First-principles data

addition OsO₄(g) + H₂S(g) → OsO₃(OH)(SH)(g) by ωB97X-D3(BJ) → Hirshfeld charge on the Os in the first reactant 0.97 e, H-S distance (reacting bond in the second reactant) 1.34 Å, H-S Mayer bond order (reacting bond in the second reactant) 0.99
the gas-phase addition OsO4 + HI → OsO3(OH)I by ωB97X-D3(BJ) → Hirshfeld charge on the Os in the first reactant 0.97 e, H-I distance (reacting bond in the second reactant) 1.61 Å, H-I Mayer bond order (reacting bond in the second reactant) 0.99